Simulation summary

W$_2$AlC (P6$_3$/mmc, no. 194), at the lattice parameters of Ti$_2$AlC by GGA-PBEsol → density of electronic states g(E) within roughly 0.2 eV on either side of the Fermi level 0.625 states/eV per atom
nickel digermanide (Pnnm, no. 58), at the lattice parameters of PtGe$_2$ by SG4 → density of electronic states g(E) within roughly 0.2 eV on either side of the Fermi level 0.482 states/eV per atom
Ni$_3$Zn$_3$Si (R$\bar{3}$m, no. 166) by vdW-DF-C09 (remark: doubtful) → density of electronic states g(E) within roughly 0.2 eV on either side of the Fermi level 0.473 states/eV per atom
Mo$_5$PtAl$_2$ (P$\bar{4}$m2, no. 115) by r²SCAN → density of electronic states g(E) within roughly 0.2 eV on either side of the Fermi level 0.699 states/eV per atom
TiTaMnNi (F$\bar{4}$3m, no. 216), at the lattice parameters of TiTaMnIr by AM05 → density of electronic states g(E) within roughly 0.2 eV on either side of the Fermi level 1.139 states/eV per atom, mean Fermi velocity ⟨v$_F$⟩ 2.741 10⁵ m/s, highest spin moment of any atom 0.000 Bohr magnetons
NaNiTiS4 (Cm), at 2.5 GPa by GGA-PBEsol → density of electronic states g(E) within roughly 0.2 eV on either side of the Fermi level 0.489 states/eV per atom
CaPd$_2$P$_2$ (P4/mmm, no. 123) by r²SCAN → density of electronic states g(E) within roughly 0.2 eV on either side of the Fermi level 0.312 states/eV per atom, Drude plasma energy ħω_p averaged over directions 4.688 eV, Drude plasma frequency for light polarized in the basal plane 4.443 eV, c-axis Drude plasma frequency 5.142 eV, product of resistivity and electron mean free path, averaged over directions 16.31 10⁻¹⁶ Ω m², product of resistivity and electron mean free path in the ab plane 18.34 10⁻¹⁶ Ω m²
Pt$_3$TeS$_3$Se$_2$ (P3m1, no. 156) by vdW-DF2 → density of electronic states g(E) within roughly 0.2 eV on either side of the Fermi level 0.114 states/eV per atom
Ti$_2$NiH$_2$ (I4/mmm, no. 139) by MS-PBEl → density of electronic states g(E) within roughly 0.2 eV on either side of the Fermi level 0.883 states/eV per atom
In$_2$Al (C2/m, no. 12), at the lattice parameters of In$_2$Sn by HSE (remark: doubtful: it relaxed to a cell whose proportions differ from the given one's by over 8%) → density of electronic states g(E) within roughly 0.2 eV on either side of the Fermi level 0.514 states/eV per atom
TiPd7 (I4/mmm), -1.2% biaxial strain in the (100) plane by GGA-PBEsol → density of electronic states g(E) within roughly 0.2 eV on either side of the Fermi level 0.875 states/eV per atom, strain energy per atom 2.739 meV/atom, average in-plane stress (σ$_{xx}$ + σ$_{yy}$)/2 (tensile > 0) -2.473 GPa
MgLaCu2 (Fm-3m), +3.6% biaxial strain in the (111) plane by r2SCAN+SOC → density of electronic states g(E) within roughly 0.2 eV on either side of the Fermi level 0.708 states/eV per atom, mean Fermi velocity ⟨v$_F$⟩ 4.228 10⁵ m/s, average in-plane stress (σ$_{xx}$ + σ$_{yy}$)/2 (tensile > 0) 2.647 GPa
MnCoIrSn (Pmmm, no. 47) by OFR2 → density of electronic states g(E) within roughly 0.2 eV on either side of the Fermi level 0.396 states/eV per atom, mean Fermi velocity ⟨v$_F$⟩ 3.182 10⁵ m/s, electron spin polarization in an energy window around E$_F$ 32.22 %, highest spin moment of any atom 3.530 Bohr magnetons
MgZrIrCu (F$\bar{4}$3m, no. 216) by HSE → density of electronic states g(E) within roughly 0.2 eV on either side of the Fermi level 0.475 states/eV per atom, mean Fermi velocity ⟨v$_F$⟩ 5.298 10⁵ m/s, polycrystalline shear modulus in the Voigt-Reuss-Hill approximation 47.21 GPa, Young's modulus (Voigt–Reuss–Hill average) 127.6 GPa, single-crystal elastic constant C11 179.6 GPa, single-crystal elastic constant C12 125.5 GPa
PrFe$_2$ (Fd$\bar{3}$m, no. 227) by HSE (remark: doubtful: the run may have ended in a false, metastable or unconverged electronic or spin state) → density of electronic states g(E) within roughly 0.2 eV on either side of the Fermi level 0.889 states/eV per atom, electron spin polarization in an energy window around E$_F$ -54.09 %, highest spin moment of any atom 2.700 Bohr magnetons
PtLiZn (I4mm, no. 107), at the lattice parameters of PtAuZn by SCAN → density of electronic states g(E) within roughly 0.2 eV on either side of the Fermi level 0.250 states/eV per atom, mean Fermi velocity ⟨v$_F$⟩ 9.251 10⁵ m/s
Cu$_7$Ga (Fm$\bar{3}$m, no. 225) by HSE (remark: doubtful: the k-mesh, or the interpolation on it, may be too coarse) → density of electronic states g(E) within roughly 0.2 eV on either side of the Fermi level 0.165 states/eV per atom
CaLa$_2$AgAl$_3$Ge$_2$ (Amm2, no. 38) by MS-PBEl → density of electronic states g(E) within roughly 0.2 eV on either side of the Fermi level 0.437 states/eV per atom
TiWRhAl$_3$ (Amm2, no. 38) by r²SCAN → density of electronic states g(E) within roughly 0.2 eV on either side of the Fermi level 0.551 states/eV per atom, Drude plasma energy ħω_p averaged over directions 3.118 eV, product of resistivity and electron mean free path, averaged over directions 18.72 10⁻¹⁶ Ω m²
rock-salt ZrC (Fm-3m), +1% uniaxial strain along [111] by rev-vdW-DF2 → density of electronic states g(E) within roughly 0.2 eV on either side of the Fermi level 0.151 states/eV per atom, mean Fermi velocity ⟨v$_F$⟩ 5.473 10⁵ m/s, strain energy per atom 1.557 meV/atom, uniaxial stress σ (positive in tension) 3.853 GPa
CuAuSn (I4/mmm, no. 139) by r2SCAN+SOC → density of electronic states g(E) within roughly 0.2 eV on either side of the Fermi level 0.286 states/eV per atom
HfNi$_2$Cu (I4/mmm, no. 139) by r2SCAN-L → density of electronic states g(E) within roughly 0.2 eV on either side of the Fermi level 0.401 states/eV per atom, mean Fermi velocity ⟨v$_F$⟩ 4.610 10⁵ m/s
YTiPt$_4$Al$_2$ (P$\bar{6}$m2, no. 187), at the lattice parameters of YScPt$_4$Al$_2$ by HSE → density of electronic states g(E) within roughly 0.2 eV on either side of the Fermi level 0.542 states/eV per atom
TiZrNi$_2$ (Amm2, no. 38), at the lattice parameters of ScZrNi$_2$ by vdW-DF3-opt1 → density of electronic states g(E) within roughly 0.2 eV on either side of the Fermi level 0.983 states/eV per atom, mean Fermi velocity ⟨v$_F$⟩ 2.445 10⁵ m/s